{"compound": "NbCoMo₄", "space_group": "Cmm2", "method": "PBEsol", "volume [Å³/atom]": 15}